Simulation summary

r²SCAN+rVV10 predicts that KGdZnTe3 (space group Cmcm) has a Weiss temperature of -6.5 K.